amorphous InGaZnO₄ with 6.9 OH groups/nm², O atom (bonded to C, and to Ga of the surface) of intact adsorbed acetic acid, at a coverage of 0.86/nm²; PBEsol ΔSCF on r²SCAN+rVV10 geometries (remark: its lab check passed, but had no case like this; one small patch, and a learned potential made the glass; the surface is metastable, as it has a lower form); O 1s BE (vs. E_vac of the adsorbate-free surface, one-point calibration to experiment) 537.13 eV; ΔE_B(O 1s) relative to the substrate line 2.49 eV
clean α-Al₂O₃(0001), surface O atom (bonded to 5 Al; 2.1 Å below the adsorbate-free surface's top heavy atom; one of 3 alike) beside reacted GeCl4 (split into Cl3Ge (on Al and O) and Cl (on Al)), at a coverage of 0.73/nm²; HSE06 ΔSCF on r²SCAN+rVV10 geometries (remark: its lab check passed, but had no case like this; other products may be lower); O 1s BE (vs. E_vac of the adsorbate-free surface, one-point calibration to experiment) 535.80 eV; ΔE_B(O 1s) relative to the substrate line 0.57 eV
bare Pt(111), O atom (in ClMoO2; bonded to Mo, and to Pt of the surface) of the adsorbed product of the step MoO2Cl2 → MoO2Cl* + Cl*, coverage 0.94 per nm²; RPBE ΔSCF on r²SCAN+rVV10 geometries (remark: its lab check passed, but had no case like this; the program warned about the relaxation's electronic state; the product may have lower forms); Fermi-referenced O 1s XPS binding energy calibrated to a single measured peak 529.84 eV
α-cristobalite SiO₂(101) slab with single (Q3) silanols at a coverage of 4.9 nm⁻², surface O atom (bonded to Si, and to Zr of the adsorbate; 0.3 Å below the adsorbate-free surface's top heavy atom) beside the adsorbed product of the step O-ZrCl3* + H2O → O-ZrCl2(OH)* + HCl (earlier: ZrCl4 binds at O-H and loses Cl as HCl), at a coverage of 0.61/nm²; HSE06 ΔSCF on r²SCAN+rVV10 geometries (remark: its lab check passed, but had no case like this; the product may have lower forms); O 1s BE (vs. E_vac of the adsorbate-free surface, one-point calibration to experiment) 536.95 eV; ΔE_B(O 1s) relative to the substrate line -1.00 eV
hydroxylated monoclinic HfO₂(1̄11) surface (2.3 terminal OH/nm², 2.3 bridging OH/nm²), surface O atom (bonded to Hf, and to Hf of the adsorbate; accepting an H bond from O; level with the adsorbate-free surface's top heavy atom) beside the adsorbed product of the step O-H* + Hf(NEt2)4 → O-Hf(NEt2)3* + HNEt2, at a coverage of 0.76/nm²; HSE06 ΔSCF on r²SCAN+rVV10 geometries (remark: its lab check passed, but had no case like this; the product may have lower forms); O 1s BE (vs. E_vac of the adsorbate-free surface, one-point calibration to experiment) 534.80 eV; ΔE_B(O 1s) relative to the substrate line -0.39 eV
bare NiSi(010), in the setting Pnma, whose b is the shortest axis, O atom (bonded to 2 H, and to Si of the surface) of intact adsorbed H2O, coverage 0.89 per nm²; RPBE ΔSCF on r²SCAN+rVV10 geometries (remark: its lab check passed, but had no case like this; the thin slab distorts; the surface is metastable, as it has a lower form); Fermi-referenced O 1s XPS binding energy calibrated to a single measured peak 534.16 eV
orthorhombic HfO₂(100) film on an amorphous Al₂O₃ substrate, mean line of the regular O atoms inside the amorphous Al2O3 in a stack; HSE06 ΔSCF (remark: one small model of the interface; the band offset between the layers probably has the wrong sign); core-level O 1s binding energy (from the valence band maximum of orthorhombic HfO2, calibrated to one measured line) 528.06 eV
pristine p(2×2)-reconstructed Si(100) with buckled dimers, O atom (bonded to N) of intact adsorbed N2O, at a coverage of 0.85/nm²; HSE06 ΔSCF on r²SCAN+rVV10 geometries (remark: at best metastable, as a reacted form is lower; less sure, as electrons probably drifted into a level that the hole pulls down); O 1s BE (vs. E_vac of the adsorbate-free surface, one-point calibration to experiment) 535.68 eV
amorphous SiO2 between Mo(110) electrodes with 1.8 more O per nm², O atom (bonded to 2 Si at 1.62 to 1.72 Å and 1 Mo at 2.42 Å; 2.3 Å into the amorphous SiO2 from the electrode's outer plane) in a stack; LAK ΔSCF on r²SCAN geometries (remark: atoms' shifts narrowly missed their lab check; one small model of the interface; the stack has a lower, rebuilt form; the oxide's binding energies are probably too high); XPS binding energy of O 1s with respect to the Fermi level, calibrated to a single experimental line 532.40 eV
β-Si3N4(0001) with 6.0 F and 6.0 NH per nm², O atom (in C4H12HfO4; bonded to C and Hf, and to Si of the surface) of reacted Hf(OMe)4 (turned into C4H12FHfO4 (with F from the slab, on Si)), at a coverage of 0.67/nm²; HSE06 ΔSCF on r²SCAN+rVV10 geometries (remark: its lab check passed, but had no case like this; other products may be lower); O 1s BE (vs. E_vac of the adsorbate-free surface, one-point calibration to experiment) 538.27 eV
hydroxylated wurtzite ZnO(0001), with 5.6 bridging OH per nm², surface O atom (bonded to 2 H and Zn; donating 2 H bonds to O; 0.6 Å above the adsorbate-free surface's top heavy atom) beside reacted acetylacetone (enol) (split into C5H7O2 (on Zn) and H (on O)), coverage 0.92 per nm²; HSE06 ΔSCF on r²SCAN+rVV10 geometries (remark: the slab has an unscreened polarization field; the slab's own field lowers the top's lines by roughly 0.2 eV against the substrate's; other products may be lower); O 1s BE (vs. E_vac of the adsorbate-free surface, one-point calibration to experiment) 536.18 eV; ΔE_B(O 1s) relative to the substrate line 3.06 eV
amorphous Al₂O₃ film with TiN(001) top and bottom electrodes, O atom (bonded to 3 Al at 1.80 to 2.02 Å and 1 Ti at 2.10 Å; 2.0 Å into the amorphous Al2O3 from the electrode's outer plane) in a stack; r²SCAN ΔSCF (remark: atoms' shifts narrowly missed their lab check; one small model of the interface; the stack has a lower, rebuilt form; the oxide's binding energies are probably too high); XPS binding energy of O 1s with respect to the Fermi level, calibrated to a single experimental line 531.85 eV
clean NiAl(110), O atom (bonded to C, and to Al of the surface) of intact adsorbed COS, at a coverage of 1.08/nm²; RPBE ΔSCF on r²SCAN+rVV10 geometries (remark: its lab check passed, but had no case like this; at best metastable, as a reacted form is lower); Fermi-referenced O 1s XPS binding energy calibrated to a single measured peak 530.78 eV
clean W(110) surface, O atom (in CO; bonded to C, and to W of the surface) of the adsorbed product of the step Ru(dmbd)(CO)3 → Ru(dmbd)(CO)2* + CO* (dmbd = 2,3-dimethylbutadiene), at a coverage of 0.88/nm²; r²SCAN ΔSCF on r²SCAN+rVV10 geometries (remark: its lab check passed, but had no case like this; the product may have lower forms); Fermi-referenced O 1s XPS binding energy calibrated to a single measured peak 531.07 eV
clean (001)-oriented C54 TiSi₂ surface, O atom (bonded to H and C, and to Ti of the surface) of intact adsorbed MeOH, at a coverage of 0.64/nm²; RPBE ΔSCF on r²SCAN+rVV10 geometries (remark: its lab check passed, but had no case like this; the thin slab distorts; the surface is metastable, as it has a lower form); Fermi-referenced O 1s XPS binding energy calibrated to a single measured peak 534.20 eV
orthorhombic HfO₂(100) film on an amorphous SiO₂ substrate, mean line of the regular O atoms inside the amorphous SiO2 in a stack; r²SCAN ΔSCF on HSE06 geometries (remark: one small model of the interface; includes this model's interface dipole); core-level O 1s binding energy (from the valence band maximum of orthorhombic HfO2, calibrated to one measured line) 529.94 eV
MgO(111) (hydroxylated, bridging OH: 13.1 nm⁻²), surface O atom (bonded to H and 3 Mg; level with the surface's top heavy atom; one of 12 alike); PBEsol ΔSCF on r²SCAN+rVV10 geometries; O 1s binding energy (referenced to the vacuum level, calibrated to one measured line) 534.40 eV; ΔE_B(O 1s) relative to the substrate line 2.04 eV
hydroxylated monoclinic ZrO₂(1̄11) surface (4.5 bridging OH/nm²), surface O atom (bonded to H and Zr; accepting an H bond from O; 0.4 Å above the adsorbate-free surface's top heavy atom) beside intact adsorbed acetic acid, at a coverage of 0.75/nm²; PBEsol ΔSCF on r²SCAN+rVV10 geometries (remark: its lab check passed, but had no case like this; at best metastable, as a reacted form is lower; a bond of the surface opens); O 1s BE (vs. E_vac of the adsorbate-free surface, one-point calibration to experiment) 536.45 eV; ΔE_B(O 1s) relative to the substrate line 1.63 eV
amorphous Al2O3 between Mo(110) electrodes with 6.2 more O per nm², O atom (bonded to 2 Al at 1.73 to 1.84 Å and 1 Mg at 1.93 Å; bonded to the added Mg; 3.8 Å into the amorphous Al2O3 from the electrode's outer plane) at Mg on Al's site (2.5 Å into the amorphous Al2O3 from the electrode's outer plane) in a stack; PBEsol ΔSCF on r²SCAN geometries (remark: atoms' shifts narrowly missed their lab check; one small model of the interface; the stack has a lower, rebuilt form; the oxide's binding energies are probably too high); XPS binding energy of O 1s with respect to the Fermi level, calibrated to a single experimental line 530.98 eV
Mo(110)-(2×1) with 0.5 ML of O in threefold hollow sites, O atom (bonded to C and Al, and to 2 Mo of the surface) of intact adsorbed AlMe2(OiPr), at a coverage of 0.89/nm²; PBEsol ΔSCF on r²SCAN+rVV10 geometries (remark: its lab check passed, but had no case like this; at best metastable, as a reacted form is lower); Fermi-referenced O 1s XPS binding energy calibrated to a single measured peak 531.84 eV
clean Ru(0001) surface, O atom (in C3NiO3; bonded to C; O-C 1.17 Å; one of 2 alike) of the adsorbed product of the step Ni(CO)4 → Ni(CO)3* + CO*, at a coverage of 0.99/nm²; r²SCAN ΔSCF on r²SCAN+rVV10 geometries (remark: its lab check passed, but had no case like this; the product may have lower forms); Fermi-referenced O 1s XPS binding energy calibrated to a single measured peak 531.27 eV